DFT results

Task: estimate the DFT (r2SCAN) result for a near-interface oxygen vacancy at SiO2/4H-SiC(1-100) (4.4 Å into the amorphous SiO2 from interface 1, at a site bonded to 2 Si, Fermi level at the VBM of 4H-SiC, against O2 molecules) (remark: one site in one model; not checked against measurements).
Answer: formation energy for a defect charge of +2 4.83 eV, formation energy for a defect charge of +1 5.48 eV and formation energy for a defect charge of 0 5.16 eV

Q: What does RPBE//rev-vdW-DF2 give for monatomic hydrogen adsorbed on the (211) facet of Ir after adsorption of ethyl-Cp groups to an areal density of 2.2 nm⁻² (surface cell area 1.82 nm²) (remark: the same calculation in rev-vdW-DF2 missed its lab check on clean surfaces)?
A: The reaction energy of formation from gaseous H2 is -0.47 eV.

Q: What does hybrid DFT (HSE06) give for a Ga vacancy near the SiO2/GaN(1-100) interface (0.6 Å into the GaN from interface 2, at a site bonded to 3 N + 1 O, Fermi level at the VBM of GaN, against α-Ga) (remark: one site in one model; not converged with the cell's size; a hybrid's energy for a metal is a doubtful reference; not checked against measurements)?
A: The formation energy for a defect charge of -3 is 14.55 eV.

Task: estimate the RPBE//rev-vdW-DF2 result for atomic Ir adsorbed on Si-terminated IrSi(011) (axes b < a < c) precovered with 5.1 F per nm² (1.57 nm² cell) (remark: the same calculation in rev-vdW-DF2 missed its lab check on clean surfaces; the surface itself rearranges).
Answer: formation energy relative to Ir(s) 1.17 eV and change in E_ads with respect to the pristine surface (positive = less strongly bound) 0.09 eV

Task: estimate the rev-vdW-DF2 result for CH3NC(CH3)NCH adsorbed on CoSi2(110) exposing both Co and Si atoms (remark: this method missed its lab check).
Answer: energy of formation from CH4(g), NH3(g) and H2(g) 3.54 eV

Task: estimate the HISS result for oxygen vacancy in amorphous In–Si–Zn–O (In:Si:Zn = 3:1:2) (site mean, E_F set to the CBM, μ = ½E(O2)) (remark: a learned potential made the glass; not checked against measurements).
Answer: energy of formation for charge state +2 3.95 eV

Task: estimate the DD-PBE0 result for chlorine substituting for oxygen in amorphous gallium zinc oxide with Ga:Zn = 5:1 (O site, d(O–Ga) = 1.81, 1.92 Å and d(O–Zn) = 2.02 Å in the pristine structure, E_F = E_CBM, chemical potentials from ½Cl2 and ½O2) (remark: a learned potential made the glass; not checked against measurements; one site in one model; the ion has left its site, so it's more like an interstitial near a neutral vacancy; includes a lasting rearrangement of the glass).
Answer: energy of formation for charge state -1 2.69 eV

Task: estimate the hybrid DFT (HSE06) result for H_i defect in amorphous In-Ga-Zn oxide, cation ratio In:Ga:Zn = 1:3:2 (mean across 3 OH sites, each with 1 In and 1 Zn next to its O, Fermi level at the bottom of the conduction band, with respect to ½H2) (remark: a learned potential made the glass; not checked against measurements).
Answer: energy of formation for charge state +1 -0.53 eV

Task: estimate the rev-vdW-DF2 result for H atom adsorbed on Rh(111) at a H precoverage of 9.9 nm⁻² (surface cell area 1.01 nm²) (remark: this method missed its lab check on clean surfaces).
Answer: reaction energy of formation from gaseous H2 -0.48 eV and change in E_ads with respect to the pristine surface (positive = less strongly bound) 0.04 eV

Task: estimate the r²SCAN+rVV10//rev-vdW-DF2 result for atomic Mo on Mo3Si(110), Si termination, precovered by 5.9 Si per nm² (surface cell area 1.35 nm²) (remark: the same calculation in rev-vdW-DF2 missed its lab check on clean surfaces; the surface itself rearranges).
Answer: formation energy relative to Mo(s) 0.53 eV and change in E_ads with respect to the pristine surface (positive = less strongly bound) -0.73 eV

Q: What does optB88-vdW//rev-vdW-DF2 give for H* on Al-terminated θ-CuAl2(001) with 8.2 N* per nm² (surface cell area 1.46 nm²) (remark: the same calculation in rev-vdW-DF2 missed its lab check on clean surfaces; the surface itself rearranges; the layer rearranges into a lower form than its reference; the search may have missed a lower arrangement of the layer; may include a further rebuilding of the surface)?
A: The reaction energy of formation from gaseous H2 is -0.23 eV and the change in E_ads with respect to the pristine surface (positive = less strongly bound) is -0.09 eV.

Q: What does hybrid DFT (HSE06) give for a Ga vacancy near the interface of pseudomorphic Al0.25Ga0.75N on GaN(0001) (3.6 Å into the GaN from interface 1, the Ga face, (0001), of GaN against Al0.25Ga0.75N, at a site bonded to 4 N, Fermi level at the VBM of GaN, against α-Ga) (remark: one site in one model; the defect moves or rebonds away from this site; a hybrid's energy for a metal is a doubtful reference; not checked against measurements)?
A: The formation energy for a defect charge of +3 is 5.26 eV and the formation energy for a defect charge of +2 is 6.19 eV.

Q: What does hybrid DFT (HSE06) give for nitrogen substituting for oxygen near the interface of amorphous Al2O3 on amorphous In3GaZn2O8 (0.1 Å into the amorphous In3GaZn2O8 from interface 1, at a site bonded to 1 Al + 1 Ga + 1 In, Fermi level at the VBM of amorphous In3GaZn2O8, against N2 molecules and O2 molecules) (remark: one site in one model; not converged with the cell's size; not checked against measurements)?
A: The formation energy for a defect charge of +1 is 3.29 eV.

Task: estimate the HISS result for a Si vacancy near the interface of nitrided SiO2 on Si0.75Ge0.25(110) strained to Si (8.5 Å from interface 1 on the Si0.75Ge0.25 side, 3×Ge + 1×Si neighbours, ε_F at the Si0.75Ge0.25 VBM, vs. Si) (remark: one site in one model; not checked against measurements).
Answer: formation energy for a defect charge of +2 3.96 eV, formation energy for a defect charge of +1 3.85 eV, formation energy for a defect charge of 0 4.00 eV, formation energy for a defect charge of -1 4.71 eV, formation energy for a defect charge of -2 5.85 eV and formation energy for a defect charge of -3 7.22 eV

Task: estimate the r²SCAN+rVV10 result for a near-interface oxygen interstitial in a-Al2O3/ML-MoS2 (0.2 Å into the monolayer MoS2 from interface 1, bonded to 1 S at charge 0, bonded to 1 Al + 1 S at charge -2, Fermi level at the VBM of monolayer MoS2, against O2 molecules) (remark: one site in one model; includes a wider rearrangement of the stack; the defect moves or rebonds away from this site; not converged with the cell's size; not checked against measurements).
Answer: formation energy for a defect charge of 0 -0.71 eV

Q: What does HISS give for nitrogen substituting for oxygen near the interface of amorphous HfO2 on amorphous InGa3Zn2O8 (1.5 Å into the amorphous InGa3Zn2O8 from interface 1, at a site bonded to 2 Ga + 1 Hf, Fermi level at the VBM of amorphous InGa3Zn2O8, against N2 molecules and O2 molecules) (remark: one site in one model; a nearby site is lower; a lower state of another sort isn't counted; includes a wider rearrangement of the stack; not converged with the cell's size; an unsure charge correction; not checked against measurements)?
A: The formation energy for a defect charge of +3 is -5.68 eV.

Q: What does hybrid DFT (HSE06) give for interstitial O atom in the vicinity of the a-Al2O3/a-InGaZn4O7 interface (4.4 Å into the amorphous Al2O3 from interface 1, bonded to 3 Al at charge +2, bonded to 4 Al at charge -2, Fermi level at the VBM of amorphous InGaZn4O7, against O2 molecules) (remark: one site in one model; not checked against measurements)?
A: The formation energy for a defect charge of -1 is 3.17 eV and the formation energy for a defect charge of -2 is 3.99 eV.

Q: What does r²SCAN+rVV10//rev-vdW-DF2 give for CH2 on PF3-precovered Mo(110) (3.6 PF3/nm²) (surface cell area 1.12 nm²) (remark: the same calculation in rev-vdW-DF2 missed its lab check on clean surfaces)?
A: The formation energy referenced to gas-phase CH4 and H2 is 0.22 eV and the change in E_ads with respect to the pristine surface (positive = less strongly bound) is 0.03 eV.

Q: What does rev-vdW-DF2 give for Al(CH3)2ClI adsorbed on Al-terminated D023-ZrAl3(110) (remark: this method missed its lab check)?
A: The E_form (ref. Al(s), CH4(g), HCl(g), HI(g), H2(g)) is -2.71 eV.

Task: estimate the rev-vdW-DF2 result for CHCC on Al/Co-terminated CoAl(110) in the presence of preadsorbed oxygen (6.6 × 10¹⁴ atoms/cm²) (surface cell area 0.91 nm²) (remark: this method missed its lab check on clean surfaces).
Answer: formation energy referenced to gas-phase CH4 and H2 4.17 eV and change in E_ads with respect to the pristine surface (positive = less strongly bound) -0.22 eV

Task: estimate the HISS result for O interstitial near the GeO2–Ge(001) interface (1.2 Å within the Ge at interface 1, 2 Ge bonding partners in the 0 state and 2 Ge in the -2 state, E_F = VBM(Ge), O2 molecule as reference) (remark: one site in one model; its rebonding leaves an atom further out short of a bond; its depth differs with its charge; not checked against measurements).
Answer: formation energy for a defect charge of -1 -0.23 eV

Q: What does hybrid DFT (HSE06) give for the N_O defect near the interface of SiO2 with the polar faces of Al0.25Ga0.75N (5.5 Å into the amorphous SiO2 from interface 2, the N face, (000-1), of Al0.25Ga0.75N against SiO2, at a site bonded to 2 Si, Fermi level at the VBM of Al0.25Ga0.75N, against N2 molecules and O2 molecules) (remark: one site in one model; not converged with the cell's size; not checked against measurements)?
A: The formation energy for a defect charge of +2 is 1.63 eV.

Q: What does DFT (r2SCAN) give for interstitial H atom in the vicinity of the a-La2O3/a-SiO2 interface (in a-La2O3 5.5 Å from interface 1, nearest neighbours 1 La + 1 O when q = +2, 4 La when q = -1, E_F set at the a-La2O3 valence-band edge, reference H2 molecules) (remark: one site in one model; not converged with the cell's size; its depth differs with its charge; not checked against measurements)?
A: The formation energy for a defect charge of -1 is 2.44 eV.

Q: What does optB88-vdW//rev-vdW-DF2 give for adsorbed SiHCl2 on the silicon-terminated (10-12) surface of NbSi2 already bearing 7.8 CH3 per square nanometer (surface cell area 1.53 nm²) (remark: the same calculation in rev-vdW-DF2 missed its lab check on clean surfaces; the surface itself rearranges; may include a further rebuilding of the surface)?
A: The energy of formation from HCl(g), SiH4(g) and H2(g) is -1.93 eV and the change in E_ads with respect to the pristine surface (positive = less strongly bound) is 0.58 eV.

Task: estimate the HISS result for the oxygen monovacancy in the near-interface region of HfO2/SiO2 on (001) Si0.75Ge0.25 under Si-matched in-plane strain (1.3 Å into the amorphous SiO2 from interface 1, the upper (001) face of Si0.75Ge0.25 against SiO2, at a site bonded to 2 Si, Fermi level at the VBM of Si0.75Ge0.25, against O2 molecules) (remark: one site in one model; not converged with the cell's size; not checked against measurements).
Answer: formation energy for a defect charge of +2 6.97 eV and formation energy for a defect charge of +1 7.20 eV

Task: estimate the hybrid DFT (HSE06) result for interstitial fluorine in amorphous indium zinc oxide (In:Zn = 1:2) (site where it relaxes to a fluoride ion in the -1 charge state, F coordinated to Zn (1.90 Å) and In (2.44 Å), Fermi level at the CBM, relative to ½F2) (remark: a learned potential made the glass; not checked against measurements; one site in one model; includes a lasting rearrangement of the glass).
Answer: energy of formation for charge state -1 -2.88 eV

Task: estimate the optB86b-vdW on r²SCAN geometries result for the neutral Al vacancy in ScAl (Pm-3m, No. 221) (remark: not checked against measurements).
Answer: formation energy relative to bulk Al 1.44 eV

Task: estimate the DFT (r2SCAN) result for near-interface oxygen vacancy in a-Y2O3/a-SiO2 (d = 0.7 Å from interface 1 into a-Y2O3, first shell 1 Si / 3 Y, E_F = E_V (a-Y2O3), μ ref. O2 molecule) (remark: one site in one model; a nearby site is lower; a lower state of another sort isn't counted; not checked against measurements).
Answer: formation energy for a defect charge of +1 4.46 eV

Q: What does optB88-vdW//rev-vdW-DF2 give for O adsorbed at the Ni termination of δ-Ni2Si(100) (b < a < c axis convention) in the presence of 13.4 pre-adsorbed Si per nm² (surface cell area 1.05 nm²) (remark: the same calculation in rev-vdW-DF2 missed its lab check on clean surfaces)?
A: The formation energy referenced to gas-phase H2O and H2 is -1.70 eV and the change in E_ads with respect to the pristine surface (positive = less strongly bound) is -1.34 eV.

Q: What does RPBE//rev-vdW-DF2 give for adsorbed Al(C2H5)(acac) on NiAl(100) with Al termination (acac: acetylacetonate) (remark: the same calculation in rev-vdW-DF2 missed its lab check)?
A: The ΔE_form (ref. Al(s), CH4(g), H2O(g), H2(g)) is 4.85 eV.

Q: What does RPBE//rev-vdW-DF2 give for SiHCl2* on TaSi2(10-12) (Si-terminated) with 17.7 Ta per nm² pre-adsorbed (surface cell area 1.53 nm²) (remark: the same calculation in rev-vdW-DF2 missed its lab check on clean surfaces; an adsorbed state may be short-lived; the layer has a lower arrangement that the search missed)?
A: The energy of formation from HCl(g), SiH4(g) and H2(g) is -3.10 eV.

Task: estimate the rev-vdW-DF2 result for Ni(CH3N(CH3)CH2C(CH3)O)(dmap) adsorbed on Al-terminated Ni2Al3(10-11) (dmap: 1-dimethylamino-2-propoxide) (remark: this method missed its lab check; a bond is so stretched that an adsorbate may be little more than its pieces).
Answer: E_form (ref. Ni(s), CH4(g), H2O(g), NH3(g), H2(g)) 5.07 eV